Computed values

intergranular diffusion of Ti along the Σ9 (221)[1-10] symmetric tilt boundary in fcc Ir by r2SCAN (remark: this method missed its lab check) -> segregation energy relative to the most stable site in bulk Ir (negative = favourable) -0.23 eV